Q: What does vdW-DF3-opt1 give for a Hf-for-Ta substitution (Hf$_{Ta}$) in tetragonal TiTaCo$_2$Al$_4$ intermetallic (P4mm) (1 in 4)?
A: The substitution energy is -0.37 eV.

Task: estimate the DFT-r2SCAN result for a Ru-for-Ir substitution (Ru$_{Ir}$) (8-fold site) in tetragonal Ti$_2$FeIr$_2$PdAl$_2$ (P$\bar{4}$m2) (1 in 8).
Answer: substitution energy 0.54 eV

Q: What does DFT (LDA) give for a vanadium-for-Cd substitution (next to 3 S and 1 Te) in trigonal MgCd$_2$STe$_2$ (P3m1) (1 in 8) (remark: doubtful: it includes the strain energy of another functional's geometry)?
A: The substitution energy is 1.52 eV.

Task: estimate the rVV10 result for selenium replacing sulfur (Se_S) (next to 1 Mo and 2 Re) in ReMo2NbS8 (Pmm2) (1/16 substitution) (remark: doubtful: the cell isn't fully relaxed).
Answer: substitution energy 0.42 eV

Task: estimate the DFT-r2SCAN result for a Cd-for-Zn substitution (Cd$_{Zn}$) (site 1 of 2) in tetragonal ordered Mg$_{0.2}$Zn$_{0.8}$Te (I$\bar{4}$m2) (1 in 12).
Answer: substitution energy 0.02 eV

Task: estimate the r²SCAN+D3(BJ) result for a Sr-for-Mg substitution (Sr$_{Mg}$) in cubic magnesium orthogermanate (Fd$\bar{3}$m) (1 in 8).
Answer: substitution energy 2.24 eV

Q: What does DFT-PBEsol give for a Ba-for-Sr substitution (Ba$_{Sr}$) (site 1 of 2) in orthorhombic Sr$_2$Bi$_2$O$_7$ (strontium bismuth oxide) (Imma) (1 in 8)?
A: The substitution energy is 0.44 eV.

Task: estimate the DFT-r2SCAN result for P substituting for Mg in NiAs-type MgTe (P63/mmc) (1 in 24).
Answer: substitution energy 4.24 eV

Task: estimate the PET-OMAD-S (machine-learned potential) result for an In-for-Mo substitution (In$_{Mo}$) (next to 2 Mo, 5 Se and 1 Te) in monoclinic ordered MoSe$_{1.5}$Te$_{0.5}$ (Pm) (1 in 8) (remark: doubtful: it includes the strain energy of another functional's geometry).
Answer: substitution energy 2.29 eV

Q: What does DFT-r2SCAN give for a Zn-for-Pd substitution (Zn$_{Pd}$) in cubic PdAl intermetallic (P2$_1$3) (1 in 16) (remark: doubtful)?
A: The substitution energy is 1.33 eV.

Task: estimate the DFT (LDA) result for S substituting for Te in Ni2AgTe3 (P-3m1) (1 in 18) (remark: doubtful: it includes the strain energy of another functional's geometry).
Answer: substitution energy -0.69 eV

Q: What does PET-OMat-S (machine-learned potential) give for a Ni-for-Pd substitution (Ni$_{Pd}$) (next to 3 Ag, 6 Pd and 5 Sc) in rhombohedral Sc$_3$Pd$_4$Ag intermetallic (R$\bar{3}$m) (1 in 16)?
A: The substitution energy is 0.85 eV.